First-principles data

formula  case  method  remark  result
reaction CH3C(CH)N* + O* → CH3C(C)N* + OH* on the Mo(321) surface  -  RPBE//rev-vdW-DF2  not checked against measurements  energy change of the surface reaction, each species adsorbed on its own 0.30 eV
intact O<sub>2</sub> molecule in the interstitial space of amorphous In–Ga–Zn oxide (In/Ga/Zn = 2/3/1)  site next to a void, relaxing at q = 0 to triplet O<sub>2</sub> with no O–metal bonds, Fermi level at the CBM, referenced to gas-phase O<sub>2</sub>  r2SCAN meta-GGA  a learned potential made the glass; not checked against measurements, and a related check on crystals missed; without dispersion; one site in one model  formation energy of the defect in the 0 charge state 0.74 eV; formation energy of the defect in the -1 charge state 0.58 eV; formation energy of the defect in the -2 charge state -0.46 eV